First-principles data

According to transition-state theory on optB88-vdW//r²SCAN+rVV10, the reaction [C8H17S]* + HfCp(NMe2)3 → NMe2* + [C8H17S]Hf(C5H5)(NMe2)2 (HfCp(NMe2)3 = (cyclopentadienyl)tris(dimethylamido)hafnium) at a full inhibitor layer of 1-octanethiol (bound by OctSH + OH* → C8H17S* + H2O; 4.2 per nm²), less one molecule per cell, on a-HfO2 slab with 6.7 surface OH per nm² (1.19 nm² supercell, gas pressure 10 Pa) (remark: not checked against measurements; from a constrained structure, not a true saddle; one patch of a glass that a learned potential made; with estimated vibrations) has an Arrhenius activation energy referenced to the adsorbed state at 250 °C of 1.26 eV, a base-10 logarithm of the unimolecular rate constant from the adsorbed state in s⁻¹ at 250 °C of -4.1, a log10 of the reverse rate constant in s⁻¹ at 250 °C of 4.6 and a log10 of the fraction of impinging molecules that react at 250 °C of -12.6.